First-principles data

Crystal & Symmetry & Case & Theory & Remark & Result & experiment \\
\hline
Rh2Zn4GeSi & P-6m2 & (11-20) surface, 8.1 Å film & r2SCAN+SOC & doubtful: the cells may differ in a second way, such as a distortion that only some of them made, so their differences needn't come from the stated change & average DOS within approximately ±0.2 eV of the Fermi level 0.259 states/eV per atom & - \\
LaZrPd$_{2}$Sb$_{2}$ & P$\bar{3}$m1 & (11$\bar{2}$0) facet, 9.1 Å thick & optB86b-vdW & - & average DOS within approximately ±0.2 eV of the Fermi level 0.741 states/eV per atom & - \\
GaAl$_{4}$P$_{2}$As$_{3}$ & R3m & (11$\bar{2}$0) facet, 5.9 Å thick & PBEsol & - & calculated E$_{g}$^dir 0.302 eV & - \\
La$_{2}$SiO$_{5}$ & P2$_{1}$/c & bromine on the oxygen site (Br$_{O}$) (site 4 of 5), 1 out of 40 & TASK & - & cell spin magnetic moment 1 μ_B; largest local magnetic moment (spin contribution) 0.303 μ_B & - \\
Zr2CoNi2PdGe3 & Amm2 & - & PBEsol & - & formation energy -0.66 eV per atom & - \\
3R delafossite YCuO$_{2}$ & - & mercury on the copper site (Hg$_{Cu}$), 1 out of 7 & MN15 & doubtful & calculated widest gap in the density of states around E$_{F}$ 2.884 eV & undoped YCuO2 (phase not stated): optical gap 3.5 eV \\
MnFeSi$_{2}$ & P2$_{1}$ & - & PBEsol+DMFT & - & largest local d moment surviving at long times in the paramagnet 0.539 μ_B; largest unscreened (instantaneous) d-shell local moment 1.890 μ_B; m*/m$_{band}$ 1.534 & - \\
Cs2RbMnO4 & Imm2 & - & PBEsol & without LO-TO splitting & highest Γ-point phonon frequency 804 cm-1 & - \\
Lu$_{2}$Ni$_{2}$In & P4/mbm & (100) facet, 7.2 Å thick & HISS+SOC & doubtful & average DOS within approximately ±0.2 eV of the Fermi level 0.439 states/eV per atom & - \\
V$_{5}$Ir & Cmmm & - & SG4 & - & average DOS within approximately ±0.2 eV of the Fermi level 0.787 states/eV per atom & - \\
NaBa$_{3}$TaO$_{6}$ & R$\bar{3}$c & zirconium on the tantalum site (Zr$_{Ta}$), 1 out of 4 & r2SCAN-L & - & cell spin magnetic moment 1 μ_B; largest local magnetic moment (spin contribution) 0.071 μ_B & - \\
RuPS & P21/c & - & HISS & - & calculated E$_{g}$^dir 2.194 eV & - \\